DFT results

formula & case & functional & remark & result \\
\hline
a-HfO$_2$ with a largely disordered AlHf overlayer, with 4.5 interfacial O atoms per nm² & - & DFT-r2SCAN & a learned potential made the glass & work function of the parted electrode 3.884 eV \\
a-Ga$_{0.9}$Si$_{0.1}$O$_{1.55}$/4H-SiC & - & dielectric-dependent PBE0 & a learned potential made the glass & calculated insulator gap 5.165 eV \\
Pt$_3$Sn (111) contact to 1L-MoS$_2$ & - & r2SCAN+rVV10 & - & unrelaxed work of separation 1.031 J/m²; spacing 2.535 Å; work function of the contact 5.264 eV; change of vacuum level on adding the sheet -0.385 eV \\
a-ZrO$_2$ with a largely disordered Al$_3$Ir overlayer, with 2 interfacial O atoms per nm² & - & DFT-r2SCAN & a learned potential made the glass; this method failed its lab check & effective work function 3.524 eV \\
TiPt8 on c-BN(110) & - & r2SCAN with HSE06 band edges & this method failed its lab check & electron barrier 3.33 eV; hole barrier 2.45 eV \\
Sb-doped HfSi$_2$(010)/Si(001) interface (Sb on Si site) & sheet concentration of 1.69×10¹⁴ atoms/cm² & DFT-HSE06 & an idealized interface; the same calculation in r2SCAN failed its lab check & electron barrier 0.23 eV; hole barrier 0.93 eV \\
α-MoGe$_2$ (001) on a 6H SiC (0001)B substrate & - & r2SCAN+rVV10 with HSE06 band edges & this method failed a lab check: a barrier's change between two metals on one substrate & electron barrier 1.94 eV; hole barrier 0.97 eV \\
orthorhombic Y$_3$Ge$_5$ (011) on a cubic CrN (100) substrate & - & r2SCAN+rVV10 with HSE06 band edges & this method failed a lab check: a barrier's change between two metals on one substrate & electron barrier 0.38 eV; hole barrier 1.24 eV \\
TaNi$_2$Ga on a c-BN (110) substrate & - & r2SCAN with HSE06 band edges & this method failed its lab check & electron barrier 3.02 eV; hole barrier 2.76 eV \\
La (111) in contact with BN (0001) (layered boron nitride type) & - & r2SCAN+rVV10 & this method failed its lab check & work of separation 0.31 J/m²; work of adhesion (at most twice the metal's surface energy) 0.31 J/m²; contact angle 129 degrees \\
B replacing Ge or Si at the interface between Ge and the Si(001) substrate & sheet concentration of 0.84×10¹⁴ atoms/cm² & DFT-r2SCAN & - & segregation energy (from the interior of Si) -0.31 eV; segregation energy (from the interior of Ge) 0.09 eV \\
fcc Pb (110)/tetragonal V$_3$B$_2$ (110) stack & - & r2SCAN+rVV10 & - & work of separation 2.68 J/m²; shortest distance across 2.71 Å; contact potential -1.10 eV \\
C2/m TiO(20-1) on F-43m AlSb(100) & - & r2SCAN+rVV10 & - & shortest distance across 2.66 Å; interface dipole -1.55 eV \\
a-HfO$_2$ with a crystalline W$_3$MoN$_4$ overlayer, with 4.5 interfacial O atoms per nm² & - & r2SCAN with HSE06 band edges & a learned potential made the glass; doubtful & hole barrier 3.276 eV \\
interface of Zn$_x$Cd$_{1-x}$Se (x = 0.875) with ZnS$_{1-x}$Te$_x$ (x = 0.5), coherently strained to (001)-oriented GaAs & - & HSE06 + SOC & - & electron barrier from the first layer into the second 0.512 eV; hole barrier from the first layer into the second -0.497 eV; calculated first layer's gap 2.139 eV; calculated second layer's gap 2.154 eV \\
Pnma PbBr2(001) on R3m MoS2(0001) & - & r2SCAN+rVV10 with HSE06 band edges & - & valence offset (film less substrate) -1.21 eV \\
Pm-3m YMg(100) on P63/mmc LiNbO2(0001) & - & r2SCAN+rVV10 & - & shortest distance across 2.32 Å; interface dipole 2.84 eV \\
cubic LaAlO$_3$ (110) (distorted by relaxation)/fcc Rh (110) stack & - & r2SCAN+rVV10 & an idealized interface; this method failed its lab check & inverse interface capacitance with relaxed ions -0.4 m²/F; added equivalent oxide thickness with relaxed ions -0.1 Å \\
orthorhombic BaTiO$_3$ (010) on cubic BP (110) & - & r2SCAN+rVV10 with HSE06 band edges & - & valence offset (film less substrate) -2.82 eV; conduction offset (film less substrate) -1.25 eV \\
Ga on GaP(110) & - & r2SCAN with HSE06 band edges & this method failed a lab check: a barrier's change between two contacts on one III–V crystal; this method failed a lab check: a barrier's change between two nitrides or other such compounds on Si or Ge & electron barrier 1.44 eV; hole barrier 0.80 eV \\
ferroelectric orthorhombic HfO$_2$ (110)/fcc Au (110) stack & - & r2SCAN+rVV10 & an idealized interface; this method failed its lab check & inverse interface capacitance with frozen ions 1.6 m²/F; added equivalent oxide thickness with frozen ions 0.5 Å \\
TaSe$_2$ contact to 1L-α-In$_2$Se$_3$ (octahedral In down) & - & r2SCAN+rVV10 with HSE06 band edges & this method failed a lab check: a barrier's change between two contacts, against spectra & electron barrier 0.245 eV; hole barrier 1.292 eV \\
RhIn on a SiGe (001) substrate & - & r2SCAN with HSE06 band edges & this method failed its lab check & electron barrier 0.77 eV; hole barrier 0.27 eV \\
hexagonal Ta$_5$N$_6$ (10$\bar{1}$0)/tetragonal WO$_3$ (001) stack & - & r2SCAN+rVV10 & this method failed a lab check: work of separation & work of separation 2.70 J/m² \\
Zn0.5625Cd0.4375S/Ge on Ge(110) & - & HSE06 + SOC & - & hole barrier from the first layer into the second -2.023 eV; calculated first layer's gap 2.558 eV; calculated second layer's gap 0.716 eV \\
cubic CaO (100) on tetragonal Ba$_3$SiO$_5$ (110) & - & r2SCAN+rVV10 with HSE06 band edges & - & valence offset (film less substrate) -0.32 eV; conduction offset (film less substrate) 0.05 eV \\
hexagonal NbN (10$\bar{1}$0)/tetragonal GeO$_2$ (100) stack & - & r2SCAN+rVV10 & this method failed a lab check: work of separation & work of separation 1.15 J/m² \\
β-Ga2O3/β-Al0.75In0.5Ga0.75O3 on β-Al0.75In0.5Ga0.75O3(001) & - & a dielectric-dependent hybrid + SOC & - & electron barrier from the first layer into the second 0.150 eV; calculated first layer's gap 4.797 eV; calculated second layer's gap 4.942 eV \\
rock-salt MgO (100)/hexagonal Ru (10$\bar{1}$0) stack & - & r2SCAN+rVV10 & this method missed its lab check & electronic permittivity of the film along the normal 3.02 \\
monoclinic MgWO$_4$ (010)/orthorhombic Ge$_2$ON$_2$ (010) stack & - & r2SCAN+rVV10 & - & work of separation 1.68 J/m²; shortest distance across 1.90 Å; interface dipole -1.88 eV \\
VNi$_2$Ga on a GaAs (001) substrate & - & DFT-r2SCAN & - & interface energy 0.53 J/m² \\
amorphous Sn0.9Zr0.1O2 on monolayer MoSe2 & - & dielectric-dependent PBE0 & a learned potential made the glass; this method failed its lab check & calculated insulator gap 3.485 eV \\